First-principles data

## Ni(C2H5)Cl adsorbed on Al-terminated NiAl(100)
RPBE//rev-vdW-DF2 results
remark: the same calculation in rev-vdW-DF2 missed its lab check
formation energy taking Ni(s), CH4(g), HCl(g) and H2(g) as the reference states: -0.70 eV

## atomic N adsorbed on Ru(0001) precovered with 1.9 chd per nm², 1.59 nm² cell, chd: 1,3-cyclohexadiene
rev-vdW-DF2 results
remark: this method missed its lab check on clean surfaces
E_form using NH3 gas and H2 gas as references: -0.29 eV

## TiCp2 adsorbed on Si/Ti-terminated Ti5Si3(0001)
RPBE//rev-vdW-DF2 results
remark: the same calculation in rev-vdW-DF2 missed its lab check; the program warned about an electronic state
formation energy with Ti(s), CH4(g) and H2(g) as reference states: 10.80 eV

## interstitial Si near the interface of Si4O5N2 on Si(001), 4.4 Å into the amorphous Si4O5N2 from interface 1, bonded to 1 N + 1 O at charge +2, bonded to 1 H + 1 N + 1 O + 1 Si at charge 0, Fermi level at the VBM of Si, against Si
HSE06 results
remark: one site in one model; the defect moves or rebonds away from this site; not checked against measurements
defect formation energy in charge state 0: 1.30 eV

## O vacancy near the a-Al2O3/ZnO(11-20) interface, 3.9 Å into the ZnO from interface 2, at a site bonded to 4 Zn, Fermi level at the VBM of ZnO, against O2 molecules
HSE06 results
remark: one site in one model; not checked against measurements
defect formation energy in charge state +2: 0.60 eV
defect formation energy in charge state +1: 2.54 eV
defect formation energy in charge state 0: 3.96 eV

## S on C's site near the interface of SiO2 on the polar faces of 4H-SiC, 1.2 Å into the 4H-SiC from interface 1, the Si face, (0001), of 4H-SiC against SiO2, at a site bonded to 4 Si, Fermi level at the VBM of 4H-SiC, against orthorhombic S8 and graphite
HSE06 results
remark: one site in one model; not checked against measurements
defect formation energy in charge state +2: -1.53 eV
defect formation energy in charge state +1: 1.03 eV
defect formation energy in charge state 0: 3.58 eV

## Hf(CH3)2(NH3)Cp2 adsorbed on Hf/N-terminated HfN(100)
optB88-vdW//rev-vdW-DF2 results
remark: the same calculation in rev-vdW-DF2 missed its lab check; an adsorbate's ring lies on the surface, and has nearly left its metal
formation energy taking Hf(s), CH4(g), NH3(g) and H2(g) as the reference states: 7.74 eV

## NiCl adsorbed on Ni/Si-terminated NiSi(111) precovered with 5.2 I per nm², 1.16 nm² cell
r2SCAN+rVV10//rev-vdW-DF2 results
remark: the same calculation in rev-vdW-DF2 missed its lab check on clean surfaces; the layer rearranges into a higher form than its reference, and a lower one may exist
formation energy with Ni(s), HCl(g) and H2(g) as reference states: -1.42 eV
change in adsorbate binding energy from the clean surface (positive = weakened, negative = strengthened): 0.63 eV

## V_O near an interface of Hf0.5Zr0.5O2/SiO2/Si(001), 1.3 Å into the amorphous SiO2 from interface 4, the lower (001) face of Si against SiO2, at a site bonded to 2 Si, Fermi level at the VBM of Si, against O2 molecules
HISS results
remark: one site in one model; not checked against measurements
defect formation energy in charge state +2: 6.45 eV
defect formation energy in charge state +1: 6.73 eV
defect formation energy in charge state 0: 6.03 eV

## interstitial Fe atom close to the interface between SiO2 and Si(001) (model no. 2), 1.5 Å into the Si from interface 1, bonded to 4 O at charge +2, bonded to 6 Si at charge -2, Fermi level at the VBM of Si, against bcc Fe
HISS results
remark: one site in one model; includes a wider rearrangement of the stack; the defect moves or rebonds away from this site; a charge may be bound only by the small cell; a hybrid's energy for a metal is a doubtful reference; not checked against measurements
defect formation energy in charge state +1: 0.32 eV

## a-La2O3/a-HfO2 interface with a nearby oxygen vacancy, d = 1.2 Å from interface 1 into a-La2O3, first shell 1 Hf / 3 La, EF = EV (a-La2O3), μ ref. O2 molecule
r2SCAN results
remark: one site in one model; not checked against measurements
defect formation energy in charge state +1: 3.83 eV
defect formation energy in charge state 0: 6.82 eV
defect formation energy in charge state -1: 10.42 eV
defect formation energy in charge state -2: 14.27 eV

## SiH2I adsorbate on Si-terminated Mo3Si(110) bearing 5.9 I atoms nm⁻², lateral cell area: 1.35 nm²
rev-vdW-DF2 results
remark: this method missed its lab check on clean surfaces
formation energy taking SiH4(g), HI(g) and H2(g) as reference states: -0.37 eV